Computed values

[DFT-r2SCAN] amorphous In-Ga-Zn oxide (In:Ga:Zn = 1:4:1), In atom (neighbours O at 2.04, 2.06, 2.17, 2.22 and 2.57 Å; nearest metal Ga at 3.23 Å; 4.25 Å from the defect) at an O vacancy holding one H (charge 0; as H on metal; the missing O was bonded to 1 In, 1 Ga and 1 Zn; nearest metals In at 1.9 Å, Ga at 1.9 Å, Zn at 2.3 Å, Ga at 3.5 Å and Ga at 3.7 Å) (remark: a learned potential made the glass; it may ionize in a larger cell; this form is never the stable one in HSE06): s contribution to the local spin moment in the PAW sphere = 0.029 electrons, spin-up minus spin-down p occupancy of the atom's PAW sphere = 0.003 electrons, d-orbital spin population in the atom's PAW sphere = 0.000 electrons
[r2SCAN+rVV10] amorphous TiSi2O6, one NO molecule (remark: not checked against measurements; a learned potential made the glass; the search can miss sites where the gas takes an electron or reacts; in some cells the top is approximate, as no saddle converged): median permeation activation energy EP (5 cells, maximum along the most favorable pathway through the glass, measured from the free gas) = 0.67 eV, ZPVE-corrected permeation energy barrier (top of the easiest percolation path through the glass, free gas taken as zero, median over 5 cells) = 0.73 eV
[HSE06 on r2SCAN geometries] In-Ga-Zn oxide (amorphous, 1:3:6 metal atomic ratio), O atom (bonded to 1 In and 3 Zn at 1.93 to 2.19 Å), defect-free, quenched sample 8 (remark: such values missed their lab check; a learned potential made the glass): ¹⁷O quadrupole coupling C_Q (eQV_zz/h) = 1.80 MHz
[r2SCAN+rVV10//rev-vdW-DF2] reaction Ru(chd)(CO)3* → Ru(CO)3* + chd* on Al-terminated RuAl(100) precovered with 1.2 chd per nm², 1.61 nm² cell, chd: 1,3-cyclohexadiene (remark: the same calculation in rev-vdW-DF2 missed its lab check on clean surfaces' barriers; a lower path may have been missed; DFT didn't follow the whole path): forward activation barrier from the adsorbed reactant = 0.71 eV
[TASK] S on As's site with added H near the interface of Al2O3 on As-terminated In0.5Ga0.5As(001), 4.0 Å into the In0.5Ga0.5As from interface 1, the upper As-terminated (001) face of In0.5Ga0.5As against Al2O3 (remark: one site in one model; one charge is only metastable; the same calculation in HSE06 missed its lab check): trap energy ET − EV for the +1/0 transition, with respect to the In0.5Ga0.5As valence band = -0.71 eV
[DFT-r2SCAN] amorphous oxide of In and Zn in the atomic ratio 5:1, In atom (bonded to 5 O; to 6 O without the defect; 3.04 Å from the defect) at interstitial H (charge +1; as a hydroxyl; nearest metals Zn at 2.4 Å, In at 2.6 Å, In at 2.7 Å, In at 2.8 Å and Zn at 2.8 Å) (remark: not checked against measurements; a learned potential made the glass; without the cell's charged background, about 0.2 eV higher per unit of positive charge; with the core hole its sign may differ): initial-state In 1s core-level binding energy shift relative to the In average in the defect-free film = -0.01 eV, In 1s binding energy shift in the initial-state approximation, relative to the same atom without the defect = 0.17 eV
[transition-state theory on RPBE with PBEsol's prefactor] isolated Ru adatom at the B-type step (triangular microfacet) on Pd(111) (remark: the same calculation in r2SCAN+rVV10 missed its lab check on barriers; the adatom is metastable, as it's lower once it enters or rearranges the surface; the slab's magnetism may be an artefact; only a scale, as the barrier is under 3 kT): rate constant k(250 °C) per path for terrace hops = 2.8e+11 s⁻¹, rate constant k(400 °C) per path for terrace hops = 4.5e+11 s⁻¹
[HSE06 on r2SCAN geometries] In-Ga-Zn oxide (amorphous, 3:1:2 metal atomic ratio), In atom (with a share of the trapped electrons; neighbours O at 2.12, 2.13, 2.14 and 2.29 Å; nearest metal Ga at 2.64 Å; 1.69 Å from the defect) at an O vacancy (charge 0; the missing O was bonded to 2 In, 1 Ga and 1 Zn; nearest metals In at 1.7 Å, Ga at 1.8 Å, In at 2.7 Å, Zn at 2.7 Å and Ga at 3.6 Å) (remark: such values missed their lab check, which had only other elements; a learned potential made the glass): QCC C_Q for In-115 = -180 MHz, ηQ = 0.84
[DFT-r2SCAN] (-111) surface of monoclinic HfO2, hydroxylated with 2.3 terminal and 2.3 bridging OH groups per nm², after exchange of OH for F at 3.1 per nm², recoil ejection of HfF from the surface, kick along the outward normal to the group HfF as a whole, which has 5 Hf-O and 1 Hf-F bonds to the surface and whose Hf lies 1.85 Å below the highest atom, 1.31 nm² cell at 0 K (remark: on a coarse k-mesh that may miss the band edges): calculated slab Eg before the momentum kick = 4.91 eV
[HSE06-D3(BJ)//r2SCAN+rVV10] hydroxylated β-Ga2O3 substrate, (010) face, OH site density 5.8 nm^-2 (terminal) and 5.8 nm^-2 (bridging), reaction O-Sn(OMe)3* + H2O → O-Sn(OH)(OMe)2* + MeOH (co-reactant's ligand exchange; following O-H* + Sn(OMe)4 → O-Sn(OMe)3* + MeOH; the grafted Sn is bonded to two O and one OH of the surface), 1.37 nm² cell (remark: not checked against measurements): E_ads of the unreacted molecule (negative = bound) = -0.67 eV, energy change on going from the separated reactants to the separated products = -0.05 eV, energy of the adsorbed products relative to the separated reactants, before desorption = -0.41 eV, desorption energy E_des (gaseous product) = 0.36 eV
[ωB97M-V/SMD//B3LYP-D4] the fifth intermediate in the aqueous cleavage of the Si-O bond of Si(NH2)2(OH)-OSiH3 (a cluster model of silicon oxynitride) by HF with H3PO4, 3 further explicit waters, etchant at 1 mol/L, its parts already together, associative path; at this point: adduct: Si–O(leaving group) Wiberg bond index = 0.41, q_IAO(central Si) = 1.84 e, IAO charge q(O) of the leaving atom = -0.86 e, WBI of the newly formed Si–F bond = 0.52
[DFT-HSE06] α-Al2O3, aluminum-site germanium complexed with aluminum-site germanium (Ge_Al–Ge_Al), charge -1, spin 1/2, about C1 symmetry, nucleus: O with 3 Al at 1.81 to 1.97 Å and 1 Ge at 1.97 Å, 1.97 Å from the atom with the most spin (remark: this charge is never the stable one): ¹⁷O isotropic hyperfine coupling constant = -112 MHz, uniaxial hyperfine constant b of the oxygen-17 nucleus (A∥ = a + 2b) = -18.2 MHz, ¹⁷O quadrupolar coupling constant CQ = 2.40 MHz, quadrupolar asymmetry parameter ηQ = 0.50, local spin population from Voronoi analysis = 0.109 electrons, atomic s spin population ρs (PAW sphere) = 0.012 electrons
[DFT-r2SCAN] amorphous InGaZnO4 cooled from the melt at 3 K/ps, O atom (bonded to 1 In, 1 Ga and 1 Zn; 3.62 Å from the defect) at interstitial H (charge +1; as a hydroxyl; nearest metals Zn at 2.3 Å, Zn at 2.4 Å, Zn at 2.5 Å, Ga at 2.6 Å and In at 2.9 Å) (remark: not checked against measurements; a learned potential made the glass; includes a lasting rearrangement of the glass; without the cell's charged background, about 0.2 eV higher per unit of positive charge; with the core hole its sign may differ): initial-state O 1s core-level binding energy shift relative to the O average in the defect-free film = 0.03 eV, O 1s binding energy shift in the initial-state approximation, relative to the same atom without the defect = -0.02 eV
[B3LYP-D4/C-PCM with no outer waters] [InBr2(H2O)4]⁺ in aqueous solution, octahedral, singlet: maximum harmonic frequency ω_max = 3795 1/cm
[transition-state theory with Eckart tunneling on PBE0-D3(BJ)//ωB97X-D3(BJ)] gas-phase ligand exchange between ReF6 and SiCl4 to form ReClF5 and SiCl3F (remark: not checked against measurements; strong spin-orbit coupling is left out): log10 rate constant (cm3 molecule-1 s-1, 100 °C, high-P limit) = -32.7, log10 rate constant (cm3 molecule-1 s-1, 200 °C, high-P limit) = -28.9, log10 rate constant (cm3 molecule-1 s-1, 300 °C, high-P limit) = -26.5, log10 rate constant (cm3 molecule-1 s-1, 400 °C, high-P limit) = -24.7
[r2SCAN with HSE06 band edges] inverse spinel Zn2SnO4 in P4122, tin-site yttrium (Y_Sn), with chemical potentials relative to the elements of 0 eV for Y and 0 eV for Sn (remark: not checked against measurements): defect formation energy ΔHD,q (q = +1, EF = EV) = -2.43 eV, defect formation energy ΔHD,q (q = -1, EF = EV) = -1.10 eV, ΔHf (EF = E_VBM + Eg/2) = -2.74 eV
[DD-PBE0 on HSE06 geometries] HfZrO4 in Pc, hafnium-site tungsten complexed with oxygen-site carbon (W_Hf–C_O), polar orthorhombic phase, Hf and Zr in alternate (001) planes, charge -1, spin 1/2, on the O site with 1 Hf and 2 Zr at a mean 2.11 Å, about C1 symmetry, nucleus: Zr with 6 O at 2.05 to 2.25 Å and 1 C at 2.22 Å, 3.17 Å from the atom with the most spin: local spin population from Voronoi analysis = 0.009 electrons
[transition-state theory on PBEsol with r2SCAN+rVV10's prefactor] single Co adatom on Mo(110) with Bi in a quarter of its top layer (remark: not checked against measurements; the adatom is metastable, as it's lower once it enters or rearranges the surface; functionals disagree on its spin; the added element's arrangement is assumed): hop frequency per pathway in the easiest direction at 25 °C = 4e-08 s⁻¹, hop frequency per pathway in the easiest direction at 100 °C = 0.00043 s⁻¹, hop frequency per pathway in the easiest direction at 250 °C = 18 s⁻¹, hop frequency per pathway in the easiest direction at 400 °C = 6300 s⁻¹
[HSE06 ΔSCF on r2SCAN geometries] amorphous oxide of In and Ga in the atomic ratio 2:1, Ga atom (with a share of the trapped electrons; neighbours O at 1.87, 1.91 and 1.93 Å; nearest metal In at 2.93 Å; 1.49 Å from the defect) at an O vacancy (charge 0; the missing O was bonded to 1 In and 2 Ga; nearest metals Ga at 1.5 Å, In at 2.1 Å, Ga at 2.1 Å, In at 3.0 Å and In at 3.5 Å) (remark: not checked against measurements; a learned potential made the glass): Ga 2p XPS binding energy shift vs. the mean over Ga atoms in the defect-free film = -0.63 eV
[PBEsol (partly with r2SCAN force constants) + T-matrix and Boltzmann transport] monoclinic ZrO2 in P21/c, vacancy on O's site, threefold O site, neutral, averaged over directions (remark: the same calculation in r2SCAN missed its lab check; the change in the bonds probably reaches beyond the atoms calculated; the host's anharmonic force constants fit less well than usual; a lower structure may have been missed; this charge state may not be the stable one): defect concentration for a 10% reduction in lattice thermal conductivity at 300 K = 9.5e+19 cm^-3
[DLPNO-CCSD(T)/CBS//B3LYP-D4 plus ωB97M-V/SMD solvation] Si–C bond scission in Si(OH)3-CH3, a molecular model of low-k organosilicate glass, via acidic hydrolysis with H3O⁺ in water, no further explicit waters, etchant at 1 mol/L, direct path with no adduct (remark: this method missed its lab check; a structure keeps a stray imaginary mode; with so few waters the separated reactants lie too high, so the etchant seems too reactive): G_rel of the reactant complex (RC) at 25 °C, with the infinitely separated reactants set to zero = -2.1 kJ/mol
[DFT-r2SCAN] amorphous oxide of Ga and Zn in the atomic ratio 1:2, Zn atom (bonded to 4 O at 1.88 to 2.26 Å), defect-free, quenched sample 5 (remark: such values missed their lab check; a learned potential made the glass): ⁶⁷Zn quadrupolar coupling constant C_Q = 37.2 MHz, ηQ = 0.27
[rev-vdW-DF2] *MoF5 + *Si → *MoF4 + *SiF on MoSi2(110), tetragonal, Mo/Si-terminated (remark: this method missed its lab check; a much lower path may exist): energy barrier measured from the isolated adsorbed reactants = 1.15 eV
[rev-vdW-DF2] bare bixbyite In2O3(111), band of the Hf-Cl stretch of Cl bonded to Hf (mixed with the In-O stretch of O bonded to Hf and two In; the higher in wavenumber of 2 such; one mode per cell) at the reacting site after the step HfCl4 → HfCl3* + Cl*, 1.8 nm² cell (remark: not checked against measurements; the product may have lower forms): per-cell infrared absorption intensity for light polarized normal to the surface = 9.6 km/mol
[DFT-HSE06] GaN, fluorine interstitial complexed with gallium-site manganese (F_i–Mn_Ga), charge 0, spin 3/2, about Cs symmetry, nucleus: Mn with 1 F at 1.82 Å and 4 N at 1.92 to 2.02 Å, part of the defect and with the most spin (remark: not checked against measurements; the sign means little, as η is near 1): manganese-55 quadrupolar coupling constant = -47.7 MHz, quadrupolar asymmetry parameter ηQ = 0.95
[DFT-r2SCAN] amorphous In-Ga-Zn oxide (In:Ga:Zn = 1:1:4), 11 O atoms (those within 4 Å of the defect) at interstitial H (charge -1; as H on metal; nearest metals Zn at 1.6 Å, Zn at 1.7 Å, Ga at 3.0 Å, Ga at 3.1 Å and Zn at 3.6 Å) (remark: not checked against measurements; a learned potential made the glass; usually not the lowest form at this charge; without the cell's charged background, about 0.2 eV higher per unit of positive charge): average initial-state O 1s core-level binding energy shift relative to the same atoms in the defect-free structure = 0.07 eV
[rev-vdW-DF2] the reaction chd* → cyclo[CH2CHCHCHCHCH]* + H* on Ir(111) precovered with 5.8 CO per nm², 1.03 nm² cell, chd: 1,3-cyclohexadiene (remark: this method missed its lab check on clean surfaces' barriers; the layer rearranges into a higher form than its reference, and a lower one may exist): forward activation barrier from the adsorbed reactant = 0.59 eV, TS energy shift, covered minus clean surface, gas-referenced = 0.84 eV
[RPBE at r2SCAN's lattice] ZrSiO4 in I41/amd, zirconium-site yttrium complexed with silicon-site phosphorus (Y_Zr–P_Si), charge 0, C2v symmetry: mean P–O distance (defect P to 4 O neighbours) = 1.548 Å
[r2SCAN on r2SCAN+rVV10 geometries] chlorine-doped γ-InSe, R3m, with Cl substituting for 6.25% of the Se atoms (1.1×10²¹ /cm³), bulk layered crystal, periodic array of neutral dopants, site beside 3 In (in its layer's upper half, along z), at the undoped r2SCAN+rVV10 lattice, no spin-orbit coupling (remark: the same calculation in HSE06 missed its lab check): optical effective mass for E ∥ c (pure host, rigid bands, equal electron count) = 0.401 m0, m*_opt ⊥ c (undoped host, rigid bands, same n) = 0.405 m0
[DLPNO-CCSD(T)/CBS//B3LYP-D4 plus ωB97M-V/SMD solvation] aqueous reaction Si(OH)3(N(CH3)(SiH3)) + H3PO4 → SiH3(NHCH3) + Si(OH)3(OP(O)(OH)2), undissociated molecules at 1 mol/L in pure water, no explicit solvent (remark: checked against only a few measurements): ΔG_rxn at 25 °C = -37.5 kJ/mol
[RPBE//rev-vdW-DF2] reaction of adsorbed Ni(tmeda)Cl2 with adsorbed Al(C2H5)2 to give adsorbed Ni(tmeda)Cl and adsorbed Al(C2H5)2Cl on Al-terminated NiAl(100), tmeda: tetramethylethylenediamine (remark: this method puts whole depositions too far uphill): reaction energy at infinite separation of the adsorbed species = -0.09 eV
[DFT-r2SCAN] SiC in P63mc, 6H polytype, in tension along [2-1-10], other stresses relaxed: true tensile stress σ at ε = 30% = 59.0 GPa, true tensile stress σ at ε = 32.5% = 58.6 GPa, true tensile stress σ at ε = 35% = 58.0 GPa, true tensile stress σ at ε = 37.5% = 57.0 GPa